crystal  space group  system  method  result
LaCo4B4  P42/n  Sr substituting for La, 1 in 4  GGA-PBEsol  substitution energy 1.0 eV
(110) Ba3Ge4Pd2 surface  #12  4.0 Å thick layer  r²SCAN  surface energy 0.7 J/m2